Calculated properties

Within GFN1-xTB (tight binding), a 2D form of WMoSe₄ (biaxial in-plane strain ε = +3%) is found to have a computed smallest valence-to-conduction band gap at the same k-point of 1.292 eV.

LaZrBr₂ [#160] (biaxially strained by +0.5% in the (0001) plane) was studied in DFT (LDA), where its average Fermi velocity equals 1.071 10⁵ m/s, its total energy per atom referenced to zero strain equals 0.425 meV per atom and its average in-plane normal stress (+ tensile, − compressive) equals 0.391 GPa.

Within PET-MAD-S 1.6 (machine-learned potential), ZrHf₃Si₄ [#6] is found to have a Voigt–Reuss–Hill shear modulus of 89.96 GPa and a VRH Young's modulus of 221.4 GPa.

Within DFT-PBEsol, InMgBiH₆ [#156] (remark: doubtful: the cell is unstable against strain in DFT) is found to have a C11 of 22.60 GPa, a C12 of 20.69 GPa, a C13 of 7.22 GPa, a C33 of 17.05 GPa and a C44 of 1.59 GPa.

Within PET-MAD-S 1.6 (machine-learned potential), InBSb₂ [#160] is found to have a Voigt–Reuss–Hill shear modulus of 28.34 GPa, a VRH Young's modulus of 72.16 GPa, a C11 of 78.53 GPa, a C12 of 24.89 GPa, a C13 of 39.56 GPa and a C33 of 136.5 GPa.

Within SevenNet-0 (machine-learned potential), ThNi₂H₂ [#191] is found to have a softest optical mode frequency at q = 0 (negative if unstable) of -186.3 cm-1.

Al₂B₂N₃P [#156] was studied in r2SCAN+D3(BJ), where its V/N equals 11.6 Å^3/atom.

Within DFT-PBEsol, Y8O8STe3 [P4/mmm] is found to have a formation enthalpy of -3.08 eV per atom.